How well do first-principles methods describe ZnS (F-43m)?

Lattice thermal conductivity at 300 K. Experiment gives 26.6 W/(m K) (thermal conductivity, sphalerite), 0.27 W/(cm K), or 27 W/(m K) (thermal conductivity, cubic, 300 K), 0.26 W/(cm K), or 26 W/(m K) (thermal conductivity, zincblende, 300 K) and 26.4 W/(m K) (thermal conductivity, zincblende, 273 K, mineral). Calculations give 44.33 W/(m K) with Boltzmann equation in PET-MAD, on a structure that the potential relaxed and DFT didn't, by the Boltzmann equation in a learned potential.